the reaction Rh(acac)(CO)2(g) + 3/2 Al(CH3)3(g) → Rh(s) + 3/2 Al(acac)(CH3)2(g) + 1/8 Hacac(g) + 3/8 CO2(g), Hacac: acetylacetone (enol), acac: acetylacetonate; r²SCAN+rVV10//rev-vdW-DF2 (remark: this method missed its lab check, putting depositions too far uphill); electronic energy change of the reaction, ΔE: -4.56 eV; reaction Gibbs energy at 200 °C with all gaseous species at partial pressures of 1 bar: -3.65 eV; reaction Gibbs energy at 300 °C with all gaseous species at partial pressures of 1 bar: -3.49 eV; reaction Gibbs energy at 400 °C with all gaseous species at partial pressures of 1 bar: -3.33 eV
tellurantimony (Sb2Te3), Cr_i center; DD-RSH-CAM (remark: a lower state may be missing; a charge may not be stable; a further charge may be stable; this method missed its lab check); maximum stable charge state: 2 e
WSi2 (No. 139), C11b structure, under a constant hydrostatic tension of 2 GPa, in tension along [001], other stresses relaxed, stress and strain counted from the hydrostatic state; r2SCAN meta-GGA (remark: past the first instability in r2SCAN); volumetric strain at a tensile strain of 10%: 6.7 %; volumetric strain at a tensile strain of 12.5%: 8.3 %; volumetric strain at a tensile strain of 15%: 10.0 %; volumetric strain at a tensile strain of 16.2%: 11.0 %; volumetric strain at a tensile strain of 17.5%: 11.9 %; volumetric strain at a tensile strain of 20%: 13.8 %
gas-phase reaction Al(C2H5)Br2 → Al(CH2)Br2 + CH3; CCSD(T)//PBE0-D3(BJ) (remark: not checked against measurements); reaction enthalpy at 298 K: 344.3 kJ mol⁻¹
InPd2 (No. 62), r2SCAN structure, axes b < a < c; r²SCAN + Boltzmann transport with a constant mean free path (remark: this method missed its lab check; the mean Hall coefficient's sign depends on the scattering that is assumed; the bands' parts of the mean Hall coefficient nearly cancel, so unequal scattering could change even its sign; so anisotropic that a polycrystal's value can lie far from the mean); ordinary Hall coefficient R0 at 295 K in a weak field parallel to a (negative for electron-like carriers): 0.748 ×10⁻¹⁰ m³/C; low-field Hall coefficient R0 for H ∥ b at T = 295 K: -3.22 ×10⁻¹⁰ m³/C; ordinary weak-field Hall coefficient at 295 K with the field along the c axis (negative for electron-like carriers): 1.42 ×10⁻¹⁰ m³/C; directional mean of the ordinary Hall coefficient for ωcτ ≪ 1 at 295 K (RH < 0 for electrons): -0.349 ×10⁻¹⁰ m³/C
additional molybdenum atom in the amorphous Ta2O5 matrix, charge 0, mean over cells; r2SCAN meta-GGA (remark: not checked against measurements; a learned potential made the glass; charge or spin leaves the guest in some cells; a saddle is unconfirmed; an electronic state is unsure); activation barrier for moving 10 Å from the ground-state site: 2.08 eV
baddeleyite-type HfO2, Ta_Hf center, charge 0, spin 1/2, about C1 symmetry, nucleus: O with 1 Ta at 2.14 Å and 3 Hf at 2.17 to 2.27 Å, 2.14 Å from the atom with the most spin; r²SCAN on HSE06 geometries; ¹⁷O NQCC: -1.05 MHz; spin-up minus spin-down electron count in the atom's Voronoi cell: 0.038 electrons
the reaction WOF2* → WF2* + O* on W(110); RPBE//rev-vdW-DF2 (remark: the barrier may be too low, as DFT didn't follow the whole path); activation barrier relative to the adsorbed reactant: 0.48 eV; Ea,app (from the gas-phase reactant): -3.14 eV
diamond cubic Si, Rh_Si center, net spin 1 μB at charge 0 and 0 μB at charge -1; r2SCAN meta-GGA; mass-weighted displacement ΔQ between charge states 0 and -1: 2.23 amu^½ Å; max. atomic displacement, 0/-1: 0.14 angstrom
dissociation of Si(CH3)3(OC(CH3)(CHC(CH3)(O)))* into acac* and Si(CH3)3* on the Mo(110) surface, acac: acetylacetonate; rev-vdW-DF2 (remark: this method missed its lab check; it probably has a faster way to split); activation barrier relative to the adsorbed reactant: 0.63 eV; Ea,app (from the gas-phase reactant): -2.74 eV
cubic Sc2O3 (No. 206), Cl_i center; r²SCAN with HSE06 band edges (remark: a lower state may be missing; an unsure finite-size correction; the host's gap may be too narrow); (3+/1+) CTL above the VBM: 0.79 eV; (3+/1+) CTL below the CBM: 4.90 eV
dissociative electron ionisation of isolated CH2(SiCl3)2 (products: SiCl3CH2, SiCl3⁺, 2 e⁻), parent molecule: bis(trichlorosilyl)methane; ωB97M-V//ωB97X-D3(BJ) (remark: not checked against measurements); thermochemical threshold at 0 K: 11.78 eV